α-Al$_2$O$_3$ (R$\bar{3}$c, no. 167), N replacing O, defect charge +2, electron spin 1/2, point symmetry ~C1
functional: HSE06 hybrid DFT
net unpaired spin on all aluminum atoms combined: 0.03 electrons
net unpaired spin on all nitrogen atoms combined: 0.73 electrons
net unpaired spin on all oxygen atoms combined: 0.24 electrons